Q: What does BEEF-vdW on rescaled rev-vdW-DF2 geometries give for substitutional Ni on the Ti site 4.2 Å below the Si-terminated C49-TiSi2(021) surface (lattice parameters a < c < b) (remark: the same calculation in rev-vdW-DF2 missed its lab check on pure metals; the real surface would probably be partly covered by its own adatoms)?
A: The ΔE_subst with ferromagnetic Ni(s) as source and Ti(s) as sink is 2.53 eV and the segregation energy relative to the equivalent site 4.5 Å below the surface (negative if this site is favored) is 0.03 eV.

Q: What does BEEF-vdW on rescaled rev-vdW-DF2 geometries give for substitutional Mg on one Si site 5.6 Å below the Si-terminated ZrSi2(021) surface (b > a > c) (remark: the same calculation in rev-vdW-DF2 missed its lab check on pure metals)?
A: The substitutional formation energy E_form (Mg supplied by solid magnesium, Si removed to solid silicon) is 1.46 eV.

Task: estimate the rev-vdW-DF2 result for one scandium atom incorporated on the silicon sublattice in the outermost plane of the silicon-terminated (111) face of NiSi2 (remark: this method missed its lab check on pure metals).
Answer: substitutional formation energy E_form (Sc supplied by solid scandium, Si removed to solid silicon) -0.87 eV and segregation energy relative to the equivalent site 4.6 Å below the surface (negative if this site is favored) -0.22 eV

Task: estimate the BEEF-vdW on rescaled rev-vdW-DF2 geometries result for P in place of one Ru atom in the top plane of the Ru(10-11) surface (remark: the same calculation in rev-vdW-DF2 missed its lab check on pure metals).
Answer: ΔE_sub (P from PH3(g) − 3/2 H2(g), Ru to Ru(s)) -1.90 eV and segregation energy relative to the equivalent site 4.4 Å below the surface (negative if this site is favored) -2.21 eV

Task: estimate the rev-vdW-DF2 result for TiN(100) with In in place of one Ti atom 2.2 Å below the surface (remark: this method missed its lab check on pure metals).
Answer: ΔE_sub (In from InH3(g) − 3/2 H2(g), Ti to Ti(s)) 4.36 eV and segregation energy relative to the equivalent site 4.2 Å below the surface (negative if this site is favored) 0.18 eV

Q: What does RPBE on r²SCAN geometries give for Sn substituted at the Ir position in non-crystalline Ir45Ta55 (site-averaged) (remark: not checked against measurements; a learned potential made the glass; only 2 sites gave a value)?
A: The substitutional defect formation energy (bulk Sn and bulk Ir reservoirs) is 1.45 eV.

Q: What does DFT-r2SCAN give for Pt substituted at the W position in non-crystalline W36Si14N50 (site-averaged) (remark: not checked against measurements; a learned potential made the glass; the glass settled further at some sites)?
A: The substitutional defect formation energy (bulk Pt and bulk W reservoirs) is 0.17 eV.

Task: estimate the PBEsol on r²SCAN geometries result for Re on W's site in amorphous W2C (mean over sites) (remark: not checked against measurements; a learned potential made the glass).
Answer: substitutional defect formation energy (bulk Re and bulk W reservoirs) 0.29 eV

Task: estimate the r²SCAN+rVV10 on rescaled rev-vdW-DF2 geometries result for the Si-terminated hexagonal MoSi2(10-11) surface with one Si atom 0.6 Å below it replaced by Rh (remark: the same calculation in rev-vdW-DF2 missed its lab check on pure metals).
Answer: substitutional formation energy E_form (Rh supplied by solid rhodium, Si removed to solid silicon) 0.71 eV and segregation energy relative to the equivalent site 4.5 Å below the surface (negative if this site is favored) -0.85 eV

Task: estimate the RPBE on rescaled rev-vdW-DF2 geometries result for H-doped Pd(100) (one substitutional H in the topmost layer) (H displaced to one side of the vacant site, energy includes forming the vacancy) (remark: the same calculation in rev-vdW-DF2 missed its lab check on pure metals).
Answer: ΔE_sub for H replacing Pd, gas-phase ½ H2 and solid Pd references 0.19 eV and segregation energy relative to the equivalent site 3.9 Å below the surface (negative if this site is favored) -0.68 eV

Task: estimate the RPBE on rescaled rev-vdW-DF2 geometries result for the CoAl(110) slab with one Rh atom substituted at the Al site 4.1 Å below its Al/Co-terminated surface (remark: the same calculation in rev-vdW-DF2 missed its lab check on pure metals).
Answer: substitutional formation energy E_form (Rh supplied by solid rhodium, Al removed to solid aluminum) 2.07 eV

Q: What does BEEF-vdW on rescaled rev-vdW-DF2 geometries give for tungsten replacing one silicon atom in the outermost layer of the (0001) surface of Ti5Si3 terminated by silicon and titanium (remark: the same calculation in rev-vdW-DF2 missed its lab check on pure metals)?
A: The substitutional formation energy E_form (W supplied by solid tungsten, Si removed to solid silicon) is 3.09 eV.

Task: estimate the PBEsol on r²SCAN geometries result for Zr substituted at the Cu position in non-crystalline Cu50Ta50 (site-averaged) (remark: not checked against measurements; a learned potential made the glass; only 2 sites gave a value).
Answer: substitutional defect formation energy (bulk Zr and bulk Cu reservoirs) 0.59 eV

Q: What does rev-vdW-DF2 give for a single Pd-for-Ni substitution 0.2 Å under the mixed Al–Ni termination of NiAl(110) (remark: this method missed its lab check on pure metals)?
A: The ΔE for host + Pd(s) → host with Pd replacing one Ni + Ni(s, ferromagnetic) is -0.70 eV and the segregation energy relative to the equivalent site 4.2 Å below the surface (negative if this site is favored) is -0.52 eV.

Q: What does rev-vdW-DF2 give for Pd-doped Rh(111) (one substitutional Pd in the topmost layer) (remark: this method missed its lab check on pure metals)?
A: The substitutional formation energy E_form (Pd supplied by solid palladium, Rh removed to solid rhodium) is -0.18 eV and the segregation energy relative to the equivalent site 4.3 Å below the surface (negative if this site is favored) is -0.48 eV.

Q: What does BEEF-vdW on rescaled rev-vdW-DF2 geometries give for substitutional P at the Si site 0.4 Å below the Sc-terminated ScSi(010) surface (b > a > c) (remark: the same calculation in rev-vdW-DF2 missed its lab check on pure metals)?
A: The ΔE_sub (P from PH3(g) − 3/2 H2(g), Si to Si(s)) is -0.68 eV.

Task: estimate the rev-vdW-DF2 result for Hf in place of one Mo atom 2.5 Å below the Mo(111) surface (remark: this method missed its lab check on pure metals).
Answer: substitutional formation energy E_form (Hf supplied by solid hafnium, Mo removed to solid molybdenum) -0.06 eV and segregation energy relative to the equivalent site 5.2 Å below the surface (negative if this site is favored) 0.10 eV

Task: estimate the rev-vdW-DF2 result for Ti in place of one Si atom 3.4 Å below the Si/Ti-terminated TiSi(210) surface (axes b < c < a) (remark: this method missed its lab check on pure metals).
Answer: substitutional formation energy E_form (Ti supplied by solid titanium, Si removed to solid silicon) 2.67 eV and segregation energy relative to the equivalent site 5.0 Å below the surface (negative if this site is favored) 0.05 eV

Task: estimate the DFT-r2SCAN result for Re substituted at the Ta position in non-crystalline TaB2 (site-averaged) (remark: not checked against measurements; a learned potential made the glass).
Answer: substitutional defect formation energy (bulk Re and bulk Ta reservoirs) 1.51 eV

Q: What does PBEsol on r²SCAN geometries give for Na substituted at the Ni position in non-crystalline Ni55W45 (site-averaged) (remark: not checked against measurements; a learned potential made the glass)?
A: The substitutional defect formation energy (bulk Na and bulk Ni reservoirs) is 3.49 eV.

Task: estimate the RPBE on r²SCAN geometries result for Ge substituted at the Ta position in non-crystalline Ni50Ta50 (site-averaged) (remark: not checked against measurements; a learned potential made the glass; only 2 sites gave a value).
Answer: substitutional defect formation energy (bulk Ge and bulk Ta reservoirs) -0.48 eV

Task: estimate the PBEsol on r²SCAN geometries result for V substituted at the Cu position in non-crystalline Cu50Zr50 (site-averaged) (remark: not checked against measurements; a learned potential made the glass).
Answer: substitutional defect formation energy (bulk V and bulk Cu reservoirs) 0.95 eV

Q: What does r²SCAN+rVV10 on rescaled rev-vdW-DF2 geometries give for the N-terminated ε-TaN(10-11) surface with one N atom 2.4 Å below it replaced by Pt (remark: the same calculation in rev-vdW-DF2 missed its lab check on pure metals; metastable, as a structure with a displaced host atom lies over 1 eV lower)?
A: The E_subst(Pt_N) relative to Pt(s) and NH3(g) − 3/2 H2 is 6.74 eV and the segregation energy relative to the equivalent site 4.8 Å below the surface (negative if this site is favored) is -0.40 eV.

Q: What does RPBE on rescaled rev-vdW-DF2 geometries give for Pd-doped Ti(0001) (one substitutional Pd in the topmost layer) (remark: the same calculation in rev-vdW-DF2 missed its lab check on pure metals; magnetic, but relaxed without spin)?
A: The substitutional formation energy E_form (Pd supplied by solid palladium, Ti removed to solid titanium) is -1.47 eV and the segregation energy relative to the equivalent site 4.5 Å below the surface (negative if this site is favored) is -0.56 eV.

Task: estimate the BEEF-vdW on rescaled rev-vdW-DF2 geometries result for a single Ga-for-Si substitution 3.3 Å under the mixed Ni–Si termination of NiSi(010) (c > a > b cell setting) (remark: the same calculation in rev-vdW-DF2 missed its lab check on pure metals).
Answer: ΔE_sub (Ga from GaH3(g) − 3/2 H2(g), Si to Si(s)) -1.10 eV and segregation energy relative to the equivalent site 5.0 Å below the surface (negative if this site is favored) -0.04 eV

Q: What does DFT-r2SCAN give for Y on Ru's site in amorphous Ru70Ta30 (mean over sites) (remark: not checked against measurements; a learned potential made the glass)?
A: The substitutional defect formation energy (bulk Y and bulk Ru reservoirs) is 0.85 eV.